According to r2SCAN, SnCd4Mg11Te16(312) surface (#121) (remark: perhaps lowered by a distortion) has a surface energy of 0.42 J m-2.

At the r2SCAN level, ordered Mg0.5Zn0.5Ag (#225) shows a shear modulus of elasticity of 28 GPa and an elastic modulus (E) of 77 GPa.

At the r2SCAN+rVV10 level, CrHg11Mg4S16(103) surface (#121) (remark: perhaps lowered by a distortion) shows a surface energy of 0.57 J m-2.

At the r2SCAN+rVV10 level, L-antimony(III) oxide fluoride(101) surface (#62) shows an ionization potential of 5.81 eV.

According to r2SCAN+U, Mo15CrCa16O48 (#2) has a total magnetic moment per atom of 0.03 μ_B/atom.

According to r2SCAN, Al4Pt2Mn (#166) has an atomic volume of 15.4 Å³/atom.

According to r2SCAN+rVV10, averaged at 300 K, SnIn2ZnO6 (#146) has a mean hole effective mass mh* of 4.40 mₑ.

According to r2SCAN+rVV10, In7LiTe4Se16 (#82) has a ΔEf of -0.46 eV per atom.

According to HSE06, Y3NTe3 (#14) has a ΔEf of -1.73 eV per atom.

At the r2SCAN+rVV10 level, Lu2CaO4 (#62) shows a shear modulus of elasticity of 76 GPa and an elastic modulus (E) of 189 GPa.

According to r2SCAN, Al2Fe3Y(110) surface (#65) has a surface energy of 1.64 J m-2.

According to r2SCAN, AlMo2Nb2C3 (#194) (face: (0 0 1), rich: C) has a γ_(001) (most stable termination, C-rich limit) of 2.24 J m-2 and a work function Φ of the lowest-energy (001) surface termination at the C-rich limit of 4.58 eV.

At the r2SCAN+rVV10 level, C6H4N2S4 (P21/c) shows a density of 1.80 g/cm3, an E_hull (compound itself excluded from the hull) of 351 meV atom⁻¹ and an atomization energy per atom of 4.64 eV per atom.

According to HSE06, of the electrons alone, at long wavelengths, MgNb2O6 (Pbcn) has a birefringence magnitude of 0.168 and a real part of the refractive index of 2.064.

According to r2SCAN+rVV10, CuLaBaSe3 (#62) has a total magnetic moment per atom of 0.00 μ_B/atom.

At the r2SCAN+rVV10 level, CuPtSbS2 (Pnma) shows a shear modulus of elasticity of 38 GPa and an elastic modulus (E) of 101 GPa.

According to r2SCAN, a neutral O vacancy in BaTi4O9 (Pmmn) has a net magnetic moment of the vacancy supercell relative to the pristine supercell of 0.00 μB.

At the r2SCAN level, PdNiSi(10-10) surface (#189) (treated as non-magnetic) shows a surface energy of 1.90 J m-2.

According to r2SCAN (on a learned potential's structures, which DFT didn't relax again where its forces were small, with any size correction from that potential's own relaxations), YScB2O6 (#148) has a 3D percolation barrier for interstitial H migration of 1.019 eV.

At the r2SCAN level, Zn2V (#139) shows a total magnetic moment per atom of 0.00 μ_B/atom.

At the r2SCAN+rVV10 level, Li3Mg (Pmm2) shows a total magnetic moment per atom of 0.00 μ_B/atom.

According to HSE06, MgCdSe2 (Pna21) has a computed direct band gap of 2.59 eV and a computed electronic band gap Eg with SOC included of 2.46 eV.

According to the study of adsorption in HSE06+D4 (starting from r2SCAN's structures), Ga2Zr2Mg(310) surface (#127) has a HSE06+D4 adsorption energy of hydrogen of -1.44 eV, a HSE06+D4 adsorption energy of nitrogen of -3.18 eV and a hydrogen adsorption energy minus nitrogen adsorption energy using HSE06 with the D4 dispersion correction of 1.74 eV.

According to r2SCAN+rVV10, InSbSe3 (Pnma) has a density of 5.80 g/cm3, an E_hull (compound itself excluded from the hull) of -10 meV atom⁻¹ and an atomization energy per atom of 3.20 eV per atom. In experiments on InSbSe3 (α, orthorhombic), the density is 6.16 g/cm³.

At the r2SCAN level, Mg2Rh3In (Cmmm) shows a shear modulus of elasticity of 75 GPa and an elastic modulus (E) of 193 GPa.

At the r2SCAN+rVV10 level, UCCl(001) surface (#12) shows a WF of 4.33 eV.

At the r2SCAN level, ordered Cd0.2Zn0.8Se (#119) shows a ΔEf of -0.82 eV per atom.

At the r2SCAN+rVV10 level, AgGa15Ge4Sb8Te4 (Cm) shows a ΔEf of -0.16 eV per atom.

At the r2SCAN+rVV10 level, Ga4S3 (Pnnm) shows a density of 4.34 g/cm3, an E_hull (compound itself excluded from the hull) of 108 meV atom⁻¹ and an atomization energy per atom of 3.61 eV per atom.

At the r2SCAN+rVV10 level, Bi8Ga15CuP8 (#5) shows a density of 6.35 g/cm3, an E_hull (compound itself excluded from the hull) of 104 meV atom⁻¹, an atomization energy per atom of 3.24 eV per atom and a DOS at EF of 0.22 per eV per atom.

At the a fit to the RPA's screening (on r2SCAN's bands) level, In2(CN2)3 (R-3c) shows a screening wavenumber of 1.30 Å⁻¹.

According to HSE06, BiRbTe2 (#166) has a computed direct band gap of 1.80 eV and a computed electronic band gap Eg with SOC included of 0.79 eV.